DFT results

Compound & Symmetry & Theory & In$_3$Ga$_2$As$_3$Sb$_2$–In$_3$Ga$_2$P$_3$Sb$_2$ mixing energy (I-4m2 endmembers as reference) [meV/atom] \\
\hline
Ga$_4$In$_6$AsP$_5$Sb$_4$ & C2 & r2SCAN meta-GGA & 2.143 \\